Computed values

Nb4VC5 in C2/m, B substituting for C (next to 4 Nb and 2 V), 1 in 15 | r²SCAN | average DOS within approximately ±0.4 eV of the Fermi level 0.395 states/eV per atom
BrCl<sub>6</sub>Cs<sub>2</sub>Cu in I4/mmm | MACE-MPA-0 (machine-learned potential) | ΔE<sub>f</sub> -1.2 eV/atom
In3Al2As5 in C2/m, neutral As vacancy (site 1 of 3), 30-atom cell | LDA | average DOS within approximately ±0.4 eV of the Fermi level 0.377 states/eV per atom
Hf<sub>3</sub>N<sub>7</sub>Ti<sub>4</sub> in R3m | HISS | average DOS within approximately ±0.4 eV of the Fermi level 0.300 states/eV per atom
Pd<sub>2</sub>Si (dipalladium silicide) in P31m, Sb<sub>Si</sub> (site 2 of 2), 1 in 9 | vdW-DF-C09 (remark: doubtful: it includes the strain energy of another functional's geometry) | substitution energy E<sub>sub</sub> 1.0 eV
AgAsGa<sub>2</sub>Se<sub>2</sub> in I-4m2 | r²SCAN | lattice parameter a 3.985 angstrom | c lattice constant 18.30 angstrom | theoretical density 5.486 g/cc | mean nearest-neighbour distance 2.478 angstrom | shortest interatomic contact 2.442 angstrom
Al<sub>8</sub>Ti in I4/mmm, (110)-oriented surface, 12.2 Å film | LDA | E<sub>vac</sub> − E<sub>F</sub> 4.0 eV
CoIO<sub>6</sub>Rb in P312, neutral H<sub>i</sub>, 27-atom cell | GGA-PBEsol | average DOS within approximately ±0.4 eV of the Fermi level 0.388 states/eV per atom | spin polarization ratio near the Fermi energy -61.12 % | total spin magnetic moment of the cell 2 μB | maximum local spin moment 0.531 μB
Ti2C in Pnma, (100) surface, 14.9 Å film | BEEF-vdW (remark: doubtful: it includes the strain energy of another functional's geometry) | surface formation energy 2.6 J m-2
Sc<sub>4</sub>SrZn<sub>5</sub> in P4/mmm, (110)-oriented surface, 7.2 Å film | GGA-PBEsol | E<sub>vac</sub> − E<sub>F</sub> 3.6 eV
Co<sub>2</sub>Hf<sub>3</sub>Rh in Cmmm, (010)-oriented surface, 13.4 Å film | PBEsol+DMFT | long-time d-shell moment in the paramagnet (maximum over sites) 0.496 μB | max. instantaneous d moment 1.487 μB | ratio of the quasiparticle effective mass to the band mass 1.418
In<sub>2</sub>La<sub>2</sub>NiPt<sub>3</sub> in P3m1, (11-20)-oriented surface, 9.1 Å film | PET-OMat-S (machine-learned potential) | surface formation energy 0.9 J m-2
Br<sub>3</sub>CdTl in Pnma, (010)-oriented surface, 8.2 Å film | HSE06 (remark: doubtful: a label or description may not fit the structure that was computed) | theoretical E<sub>g</sub> (direct) 4.602 eV
BaSrBiAt in R3m, neutral Ba-on-Sr antisite, 28-atom cell, from the pure elements | GGA-PBEsol | energy of formation -0.1 eV
NaO<sub>6</sub>SrTa<sub>2</sub> in Cmmm | GGA-PBEsol | average DOS within approximately ±0.4 eV of the Fermi level 0.170 states/eV per atom
Au<sub>8</sub>Mg<sub>2</sub>Pd in C2/m, (110)-oriented surface, 7.8 Å film | EAM (force field) | surface formation energy 1.0 J m-2